Simulation summary

Q: What does PBEsol on r²SCAN geometries give for the intrinsic stacking fault on (111) in InAs (F-43m) (under 3% compressive strain along the plane's normal, counting the work against that constant stress)?
A: The potential energy offset for electrons across the fault, cation-face side minus anion-face side is 0.026 eV.

Q: What does PBEsol on r²SCAN geometries give for the extrinsic stacking fault on (111) in ZnTe (F-43m)?
A: The potential energy offset for electrons across the fault, cation-face side minus anion-face side is -0.021 eV.

Task: estimate the HSE06 on r²SCAN geometries result for the (4,3) SF on the (0001) plane of hexagonal SiC (#186) (6H polytype, Zhdanov numbers counted towards the Si face).
Answer: potential energy offset for electrons across the fault, cation-face side minus anion-face side -0.046 eV

Q: What does PBEsol on r²SCAN geometries give for the coherent twin boundary with (111) as the twin plane in cubic GaSb (#216) (a rotation twin, under 2% compressive biaxial strain in the plane)?
A: The potential energy offset for electrons across the fault, cation-face side minus anion-face side is -0.014 eV.

Task: estimate the PBEsol on r²SCAN geometries result for the coherent twin boundary with (111) as the twin plane in cubic AlAs (#216) (a rotation twin, under 3% tensile strain along the plane's normal, counting the work against that constant stress).
Answer: potential energy offset for electrons across the fault, cation-face side minus anion-face side 0.017 eV

Task: estimate the HSE06 on r²SCAN geometries result for the I2-type BSF on (0001) in hexagonal AlN (#186) (under 2% tensile biaxial strain in the plane).
Answer: potential energy offset for electrons across the fault, cation-face side minus anion-face side -0.722 eV

Task: estimate the PBEsol on r²SCAN geometries result for the I3 (T2) stacking fault on (0001) in InP (P63mc).
Answer: potential energy offset for electrons across the fault, cation-face side minus anion-face side -0.023 eV

Task: estimate the LDA on r²SCAN geometries result for the growth-type intrinsic stacking fault (I1) on (0001) in hexagonal GaP (#186).
Answer: potential energy offset for electrons across the fault, cation-face side minus anion-face side 0.007 eV

Task: estimate the LDA on r²SCAN geometries result for the twin lamella three spacings thick on (111) in ZnS (F-43m) (both faces together).
Answer: potential energy offset for electrons across the fault, cation-face side minus anion-face side 0.005 eV

Q: What does PBEsol on r²SCAN geometries give for the three-layer twin on (111) in cubic BAs (#216) (both faces together)?
A: The potential energy offset for electrons across the fault, cation-face side minus anion-face side is -0.056 eV.

Q: What does LDA on r²SCAN geometries give for the coherent twin boundary with (111) as the twin plane in cubic BN (#216) (a rotation twin, under 3% tensile strain along the plane's normal, counting the work against that constant stress)?
A: The potential energy offset for electrons across the fault, cation-face side minus anion-face side is 0.031 eV.

Q: What does HSE06 on r²SCAN geometries give for the I2-type BSF on (0001) in hexagonal GaN (#186)?
A: The potential energy offset for electrons across the fault, cation-face side minus anion-face side is -0.205 eV.

Task: estimate the HSE06 on r²SCAN geometries result for the three-layer twin on (111) in cubic CdS (#216) (both faces together).
Answer: potential energy offset for electrons across the fault, cation-face side minus anion-face side 0.078 eV

Q: What does HSE06 on r²SCAN geometries give for the coherent twin boundary with (111) as the twin plane in cubic AlSb (#216) (a rotation twin, under 2% compressive biaxial strain in the plane)?
A: The potential energy offset for electrons across the fault, cation-face side minus anion-face side is 0.000 eV.

Task: estimate the HSE06 on r²SCAN geometries result for the (111) intrinsic stacking fault in cubic InSb (#216) (under 3% tensile strain along the plane's normal, counting the work against that constant stress) (remark: the cell has little or no gap).
Answer: potential energy offset for electrons across the fault, cation-face side minus anion-face side -0.002 eV

Task: estimate the PBEsol on r²SCAN geometries result for the I2-type BSF on (0001) in hexagonal BeO (#186).
Answer: potential energy offset for electrons across the fault, cation-face side minus anion-face side -0.268 eV